When a surface W atom (bonded to H and 10 W, and to B of the adsorbate; level with the adsorbate-free surface's top heavy atom; one of 3 alike) beside the adsorbed product of the step BH3 → BH2* + H* on bare W(110) (coverage 0.88 per nm²) is calculated with r2SCAN+rVV10 (remark: the product may have lower forms), the d_W-H is 2.12 angstrom, the min. W-W bond distance is 2.71 angstrom, the longest W-W bond distance is 3.22 angstrom and the substrate–adsorbate bond distance d(W–B) is 2.16 angstrom.